Task: estimate the DFT (LDA) result for Sn3Cu2Au [P6_3/mmc] (remark: doubtful: it includes the strain energy of another functional's geometry).
Answer: formation energy 0.0 eV per atom

Q: What does AM05 give for RuPu [Pm-3m] (uniaxial strain ∥ [110]: +2.4%) (remark: doubtful)?
A: The net magnetic moment is 2.1 μB per atom.

Q: What does DFT (r2SCAN) give for Mn3TaZr2 [P4/mmm] (uniaxial strain ∥ [001]: +0.8%)?
A: The density of states within about 0.2 eV of the Fermi level is 1.148 states/eV per atom and the largest spin moment on one atom is 3.006 μB.

Q: What does DFT (LDA) give for Al3Mn2Ir [P4/mmm] (remark: doubtful: it includes the strain energy of another functional's geometry)?
A: The formation energy is -0.5 eV per atom.

Q: What does HSE06+D3 give for C20H16 [P-1] (under 3 GPa) (remark: doubtful)?
A: The mean electron effective mass is 3.16 electron masses.

Q: What does EAM (force field) give for Cu2Ag2Ni3 [C2/m]?
A: The bulk modulus is 110 GPa.

Task: estimate the DFT (PBEsol) result for ZrSn2O4 [P4_2/mbc].
Answer: calculated smallest direct gap 1.833 eV

Q: What does rMS-RPBEl give for CsInSe [P4/nmm]?
A: The mean electron effective mass is 0.48 electron masses.

Q: What does hybrid DFT (HSE06) give for Pb3Nb2ZrO9 [P-3m1]?
A: The density of states within about 0.4 eV of the Fermi level is 0.301 states/eV per atom.

Q: What does MS2 give for AlIrVLi [F-43m]?
A: The calculated band gap is 0.2 eV.

Task: estimate the r2SCAN+D3(BJ) result for Pt4YCa3 [I4/mmm].
Answer: formation energy -1.1 eV per atom

Q: What does DFT (r2SCAN) give for Ti3Ru2Pt [P4/mmm] (on the lattice of Sc3Ru2Pt)?
A: The calculated band gap is 0.0 eV.

Task: estimate the DFT (PBEsol) result for Sn2Zn3Se2Te3 [C2/m].
Answer: mean distance from the Zn site to its 6 nearest neighbours 2.815 Å

Task: estimate the SevenNet-0+D3(BJ) (machine-learned potential) result for W2MoS2Se2Te2 [P3m1] (+1.5% biaxial strain in the (0001) plane).
Answer: energy relative to the unstrained cell 6.253 meV/atom and mean in-plane stress, positive in tension 3.130 GPa

Task: estimate the hybrid DFT (HSE06) result for TlMnNb6 [Pm-3] (remark: without LO-TO splitting).
Answer: highest zone-center phonon frequency 280 cm⁻¹

Task: estimate the DFT (r2SCAN) result for BiBa4O6 [R-3c] (-2.4% equibiaxial strain in (10-10)).
Answer: density of states within about 0.4 eV of the Fermi level 0.235 states/eV per atom, energy relative to the unstrained cell 10.17 meV/atom and mean in-plane stress, positive in tension -3.702 GPa

Task: estimate the hybrid DFT (HSE06) result for MnCa2Se3 [Cmcm] (FM ordering).
Answer: net magnetic moment 0.8 μB per atom

Task: estimate the r2SCAN+rVV10 result for Al3Mo2 [I4/mmm].
Answer: volume 15 Å³ per atom

Task: estimate the DFT (PBEsol) result for CuPN2 [I-42d] (+1.2% equibiaxial strain in (001)).
Answer: onset of strong absorption (10 per μm) 3.005 eV, reflectance at 589 nm 23.17 %, refractive index at 589 nm 2.856, extinction coefficient at 589 nm 0.023, refractive index at 193 nm 2.347 and extinction coefficient at 193 nm 0.796

Task: estimate the hybrid DFT (HSE06) result for SnBa2Te3 [C2/c] (+0.75% equibiaxial strain in (001)).
Answer: calculated smallest direct gap 2.344 eV, energy relative to the unstrained cell 0.725 meV/atom and mean in-plane stress, positive in tension 0.418 GPa

Task: estimate the DFT (r2SCAN) result for InCoFe [I4mm].
Answer: net magnetic moment 1.5 μB per atom

Q: What does r2SCAN+rVV10+SOC give for Si2H7NS [Cc] (remark: doubtful: it includes the strain energy of another functional's geometry)?
A: The formation energy is -0.2 eV per atom.

Q: What does HISS give for IrCeGe3 [I4mm]?
A: The net magnetic moment is 0.2 μB per atom.

Q: What does HSEsol give for Cr10W [C2/m] (-0.5% equibiaxial strain in (010))?
A: The calculated band gap is 0.0 eV.

Task: estimate the PBEsol+SOC result for In3ZnCo4 [P4/mmm].
Answer: density of states within about 0.2 eV of the Fermi level 0.671 states/eV per atom

Task: estimate the WC result for Ni2Co2RuSi10 [R3m].
Answer: density of states within about 0.4 eV of the Fermi level 0.279 states/eV per atom

Task: estimate the hybrid DFT (HSE06) result for Fe2Ca3O4Cl2 [I4/mmm] (remark: doubtful: it includes the strain energy of another functional's geometry).
Answer: formation energy -2.3 eV per atom

Task: estimate the hybrid DFT (HSE06) result for Pb2In8AsP3 [Pm].
Answer: density of states within about 0.4 eV of the Fermi level 0.265 states/eV per atom

Q: What does PET-OMat-S+D3(BJ) (machine-learned potential) give for CdSnMg2Se4 [C2/m]?
A: The volume is 22 Å³ per atom.

Q: What does DFT (PBEsol) give for In2VZr3C2 [P3m1]?
A: The elastic constant C33 is 241.1 GPa, the elastic constant C44 is 85.70 GPa, the Poisson's ratio (Hill average) is 0.223, the longitudinal speed of sound in a polycrystal is 5.927 km/s, the transverse speed of sound in a polycrystal is 3.538 km/s and the elastic Debye temperature is 456.2 K.

Task: estimate the DFT (PBEsol) result for AgSbSe [Pnma].
Answer: formation energy 0.0 eV per atom

Q: What does SG4 give for CuTiN2 [Pnma] (remark: doubtful: it includes the strain energy of another functional's geometry)?
A: The formation energy is -0.6 eV per atom.